DFT results

We ran SevenNet-0 (machine-learned potential) on SnMn6GeC2 (#123) and found that its lowest zone-center optical phonon frequency (negative if imaginary) is 54.22 1/cm.
We ran GGA-PBE on Ni3Ir2RuSi3 (#38) (remark: doubtful: it includes the strain energy of another functional's geometry) and found that its formation energy from the elements is -0.52 eV atom⁻¹.
We ran r²SCAN on HfZnAu2S4 (#121) and found that its ρ_calc is 7.119 g/cc, its average distance from each atom to its closest neighbor is 2.395 Å, its unit-cell edge length a is 5.644 Å, its c is 11.22 Å and its avg. NN distance at the Hf site (4 neighbors) is 2.415 Å.
When SnCs4S4 (#215) (+3.6% (001) biaxial strain) is calculated with HSE06@PBE, the calculated band gap is 3.33 eV.